Calculated properties

With rev-vdW-DF2, we obtain for Mn on W's site beside O on Se's site in free-standing monolayer 2H-WSe2 (remark: its spin or shape changed in this method; such values missed their lab check) a (+/0) level relative to the valence band maximum of 0.23 eV, a (+/0) level's depth below the conduction band minimum of 1.37 eV, an ε(+1/0) − E_vac of -5.09 eV, a (0/−) level relative to the valence band maximum of 1.29 eV, a (0/−) level's depth below the conduction band minimum of 0.30 eV and an ε(0/-1) − E_vac of -4.02 eV.
With DFT (PBEsol), we obtain for an adsorbed Pt monomer at a type-B step (triangular microfacet) on Au(111) (remark: the same calculation in r2SCAN+rVV10 missed its lab check on barriers; the adatom is metastable, as it's lower once it enters or rearranges the surface) an energy barrier for adatom hops across the upper terrace of 0.129 eV, a step-edge diffusion barrier (hopping along the step's foot) of 0.660 eV, a step-edge crossing barrier for a downward hop, referenced to the adatom at the upper edge of 0.774 eV, an excess energy of the hop-down transition state over the terrace-hop transition state of 0.402 eV, a step-descent barrier by exchange, from the upper step edge of 0.242 eV and a ΔE_ES for the exchange mechanism, E_TS(descent) − E_TS(terrace) of -0.130 eV.
With r2SCAN meta-GGA, we obtain for an In atom (bonded to 6 O; 3.83 Å from the defect) at an O vacancy with one H 3.4 Å away (charge -1; as H on metal; the missing O was bonded to 1 In, 1 Ga and 2 Zn; the metals nearest to the vacant site are In at 1.4 Å, In at 2.1 Å, In at 2.1 Å, Zn at 3.0 Å and Ga at 3.4 Å) in amorphous In-Ga-Zn oxide (In:Ga:Zn = 4:2:3) (remark: such values missed their lab check, which had only other elements; a learned potential made the glass; metals trap two of the electrons, and in HSE06 such forms are almost never as stable as charge +1) a ¹¹⁵In quadrupolar coupling constant C_Q of -274 MHz and a η (EFG) of 0.60.
Calculations on the reaction O-SnBr3* + H2O → O-SnBr2(OH)* + HBr (co-reactant's ligand exchange; following O-H* + SnBr4 → O-SnBr3* + HBr; the grafted Sn is bonded to one O and one OH of the surface) on hydroxylated rutile SnO2(110) with 4.7 terminal OH and 4.7 μ-OH per nm² (surface cell area 1.29 nm²) with transition-state theory on rev-vdW-DF2//r2SCAN+rVV10 (remark: r2SCAN+rVV10 missed its lab check on barriers; sensitive to the slab's thickness; the products lie above the transition state) yield a log rate (base 10, s⁻¹ per free site) with the gas at 1 Torr as the initial state, at 100 °C of -1.3, a log rate (base 10, s⁻¹ per free site) with the gas at 1 Torr as the initial state, at 200 °C of -0.7, a log rate (base 10, s⁻¹ per free site) with the gas at 1 Torr as the initial state, at 300 °C of -0.3, a log rate (base 10, s⁻¹ per free site) with the gas at 1 Torr as the initial state, at 400 °C of 0.0, a log10[k(100 °C)/s⁻¹], starting from the adsorbed state of 1.7 and a log10[k(200 °C)/s⁻¹], starting from the adsorbed state of 3.9.
Calculations on interstitial Rh in amorphous Y2Si2O7 (total charge +3, E_F halfway between the band edges, sample mean over cells with the metal at each cell's lowest-energy site) with PBEsol on r2SCAN geometries (remark: not checked against measurements; a learned potential made the glass) yield a dissolution energy relative to bulk Rh of 4.47 eV and a solution energy with a gas-phase Rh atom as reference of -2.20 eV.
Calculations on interstitial oxygen close to the interface of SiO2 with the (11-20) face of 4H-SiC (interface 2, site 7.4 Å inside 4H-SiC, bonding (1C, 1Si) at 0 and 4Si at -2) with HSE06 hybrid DFT (remark: one site in one model; this method missed its lab check) yield a position of the 0/-2 charge transition level relative to the valence-band maximum of 4H-SiC of 2.61 eV, a 0/-2 charge-transition level with respect to the 4H-SiC CBM, positive below it of 0.53 eV, an ε(0/-2) − E_VBM, a-SiO2 of 4.75 eV and a depth of the (0/-2) defect level below the conduction band edge of amorphous SiO2 of 2.73 eV.
With rev-vdW-DF2, we obtain for the band of the in-plane vibration of H bonded to three Mo (the lower in wavenumber of 2 such; one mode per cell) at the reacting site after the step SiHMe3 → SiMe3* + H* on bare Mo(110) (1.1 nm² cell) (remark: such values missed their lab check in r2SCAN+rVV10; the product may have lower forms) a harm. freq. of 750 cm^-1.
With r2SCAN meta-GGA, we obtain for the recoil ejection of MoO from the surface of monolayer of MoS2, then modified (S replaced by 2 O: 2.9 per nm²) (outward normal kick, whole MoO moiety, anchored by 1 Mo-S and 3 Mo-O bonds, Mo 1.53 Å below the highest atom, 1.40 nm² cell, 0 K) a length of the Mo-S bond anchoring it to the surface prior to recoil of 2.73 Å, a ⟨d(Mo-O)⟩ to the surface before the kick of 1.96 Å, a d_Mo–O (intragroup, before kick) of 1.69 Å, a total Bader charge of the group before recoil of 1.47 e, a pre-kick Bader charge of the kicked Mo of 2.11 e and a mean Bader charge ⟨q_O⟩ of its bonding partners before the recoil of -1.08 e.
Calculations on a Zn atom (with a share of the trapped electrons; neighbours O at 1.89 and 1.95 Å; nearest metal Zn at 2.56 Å; 1.77 Å from the defect) at an O vacancy with one H 3.7 Å away (charge -1; as H on metal; the missing O was bonded to 1 In and 2 Zn; the metals nearest to the vacant site are In at 1.7 Å, Zn at 1.8 Å, Zn at 1.9 Å, Zn at 2.5 Å and Zn at 3.2 Å) in InGaZnO4 in a low-density amorphous state at 5.24 g/cm³ with LAK ΔSCF on r2SCAN geometries (remark: not checked against measurements; a learned potential made the glass; metals trap two of the electrons, and in HSE06 such forms are almost never as stable as charge +1; without the cell's charged background, about 0.2 eV higher per unit of positive charge) yield a Zn 2p binding energy relative to the average for zinc in the defect-free film of 0.11 eV.
Calculations on a Ti atom (in Cl2Ti; bonded to 2 Cl, and to N of the surface) of the adsorbed product of the step TiCl3* → TiCl2* + Cl* (earlier: TiCl4 dissociates at its bond to Cl) on clean TiN(100) (coverage = 0.86/nm2) with r2SCAN+rVV10 (remark: the product may have lower forms) yield a Ti–Cl bond length of 2.30 Å, a Ti–N bond length to the surface of 1.88 Å and a perpendicular height above the outermost heavy atom of the adsorbate-free substrate of 1.9 Å.
With DD-r2SCAN, we obtain for La_Hf in HfZrO4 (HZO) in Pc (total magnetic moment 3 μB for q = +2 and 2 μB for q = +1) (remark: the same atoms are lower as another defect; the spin is unsure; the host itself traps this carrier about as well) a (2+/+) level relative to the valence band maximum of 0.81 eV and a (2+/+) level's depth below the conduction band minimum of 5.52 eV.
With HSE06 hybrid DFT, we obtain for W_C in cubic diamond (carbon) (net magnetization 1 μB (q = -1), 0 μB (q = -2), metastable geometry for q = -1) a mass-weighted atomic displacement between the relaxed -1 and -2 charge states of 1.60 amu^½ Å and a ΔR_max between charge states -1 and -2 of 0.11 Å.
With G0W0@ωB97X-D3(BJ)//ωB97X-D3(BJ), we obtain for gaseous PtO(OH) (name: hydroxooxoplatinum) (remark: not checked against measurements) a negative of the energy of occupied level 7 relative to vacuum, counted from the highest, degenerate levels grouped of 13.0 eV, a negative of the energy of occupied level 8 relative to vacuum, counted from the highest, degenerate levels grouped of 13.4 eV, a negative of the energy of occupied level 9 relative to vacuum, counted from the highest, degenerate levels grouped of 13.7 eV, a negative of the energy of occupied level 10 relative to vacuum, counted from the highest, degenerate levels grouped of 15.0 eV, a negative of the energy of occupied level 11 relative to vacuum, counted from the highest, degenerate levels grouped of 15.1 eV and a negative of the energy of occupied level 12 relative to vacuum, counted from the highest, degenerate levels grouped of 15.4 eV.
Calculations on an O atom (bonded to 1 Ga and 3 Zn at 1.88 to 2.04 Å) in amorphous Ga-Zn oxide (Ga:Zn = 1:2) (defect-free, quenched sample 4) with r2SCAN meta-GGA (remark: such values missed their lab check; a learned potential made the glass) yield a ¹⁷O quadrupolar coupling constant C_Q of -3.44 MHz and a η (EFG) of 0.30.
With RPBE ΔSCF on r2SCAN+rVV10 geometries, we obtain for a C atom (in C2H5; bonded to 3 H and C; one of 2 alike) of reacted AlEt3 (split into C2H5Al (on Pd) and 2 × C2H5 (on Pd)) on adsorbate-free Pd (111) facet (coverage = 0.95/nm2) (remark: not checked against measurements; other products may be lower) a core-level C 1s binding-energy shift (relative to C bonded to 3 H and C in gaseous AlEt3, after adding the adsorbate-free surface's work function) of -1.26 eV.
With r2SCAN meta-GGA, we obtain for an O atom (bonded to 2 Ga and 1 Zn; 2.87 Å from the defect) at an O vacancy holding one H (charge -1; as H on metal; the missing O was bonded to 3 Ga; nearest metals Ga at 1.8 Å, Ga at 1.8 Å, Ga at 1.9 Å, Zn at 3.6 Å and Ga at 3.6 Å) in gallium zinc oxide (amorphous, 5 Ga per 1 Zn) (remark: not checked against measurements; a learned potential made the glass; metals trap two of the electrons; without the cell's charged background, about 0.2 eV higher per unit of positive charge; with the core hole its sign may differ) an O 1s BE shift (initial state only) vs. mean O BE of the defect-free film of -0.38 eV and an O 1s BE shift (initial state only, same atom, defective minus pristine) of -0.18 eV.
Calculations on (Mg, Sn)-codoped w-AlN with Mg on 25% and Sn on 25% of cation sites (unstressed, one Al24Mg12Sn12N48 SQS, uniform polarity inversion across the flat-layer hexagonal state) with r2SCAN+rVV10 yield an average relative displacement of anions and cations on polarization reversal of 1.222 Å and an average effective charge carried by an anion during switching of -2.98 e.
Calculations on a Ga atom (bonded to 5 O; to 4 O without the defect; 3.66 Å from the defect) at an O vacancy holding one H (charge -1; as H on metal; the missing O was bonded to 1 In, 1 Ga and 1 Zn; nearest metals Ga at 1.7 Å, In at 2.0 Å, Zn at 2.2 Å, Ga at 3.2 Å and Ga at 3.7 Å) in a-InGaZnO (In:Ga:Zn = 1:4:1) with r2SCAN meta-GGA (remark: not checked against measurements; a learned potential made the glass; metals trap two of the electrons, and in HSE06 such forms are almost never as stable as charge +1; without the cell's charged background, about 0.2 eV higher per unit of positive charge; with the core hole its sign may differ) yield a Ga 1s BE shift (initial state only) vs. mean Ga BE of the defect-free film of 0.19 eV and a Ga 1s BE shift (initial state only, same atom, defective minus pristine) of -0.05 eV.
With PBEsol on HSE06 geometries, we obtain for C on O's site next to S on O's site in monoclinic HfO2 in P21/c (charge -1, spin 1/2, on the O site with 4 Hf at a mean 2.20 Å and the O site with 3 Hf at a mean 2.08 Å, about C1 symmetry, nucleus: Hf with 6 O at 2.10 to 2.23 Å, 1 C at 2.20 Å and 1 S at 3.02 Å, 2.2 Å from the atom with the most spin) (remark: this charge is never the stable one; the isotropic part lacks core polarization) an isotropic component of the ¹⁷⁷Hf hyperfine tensor of -3.47 MHz and a ¹⁷⁷Hf anisotropic hyperfine parameter b (A∥ = a + 2b) of 1.05 MHz.
Calculations on interstitial Zn in ZrSi2 in Cmcm with r2SCAN meta-GGA (remark: not checked against measurements) yield a dissolution energy of Zn, referenced to bulk Zn of 2.05 eV.
Calculations on an intermediate complex in the ligand exchange Ga(C2H5)2(CH3) + Al(CH3)3 → Ga(C2H5)(CH3)2 + Al(C2H5)(CH3)2 in the gas phase (S = 0, new bonds formed and old bonds not yet broken) with ωB97X-D3(BJ) yield an entropy minus the summed entropies of the isolated reactants, all at 1 bar and 298 K of -210.0 J/(mol K), a r(Ga–Al) for the extra bond linking the two reactants of 2.55 Å, a Mayer bond order for the additional inter-reactant Ga-Al bond of 0.22 and a Hirshfeld partial charge summed over the first reactant's atoms of 0.05 e.
Calculations on Si-terminated NiSi2(111) with 10.4 Si per nm² preadsorbed plus adsorbed atomic Cl (1.15 nm² surface supercell) with rev-vdW-DF2 (remark: this method missed its lab check on clean surfaces) yield an adsorption energy E_ads (negative = bound) of -3.74 eV and an E_ads − E_ads(clean surface), positive if weaker of -0.16 eV.
Calculations on a C atom (bonded to 3 H and Al; one of 2 alike) of intact adsorbed AlMe2(OiPr) on adsorbate-free Cu (111) facet (coverage = 0.67/nm2) with RPBE ΔSCF on r2SCAN+rVV10 geometries (remark: its lab check passed, but had no case like this) yield an E_B(C 1s) (E_F = 0, calibrated to one experimental line) of 282.92 eV.
Calculations on Co(iPr-dad)2 adsorbed on Co/Si-terminated CoSi(100) precovered with 10.2 H per nm² (1.56 nm² cell, iPr-dad: 1,4-diisopropyl-1,4-diazabutadiene) with r2SCAN+rVV10//rev-vdW-DF2 (remark: the same calculation in rev-vdW-DF2 missed its lab check on clean surfaces; the energy of spin polarization is rev-vdW-DF2's; the slab's lower magnetic state isn't used; it binds differently on the clean surface) yield an E_ads − E_ads(clean surface), positive if weaker of 1.18 eV.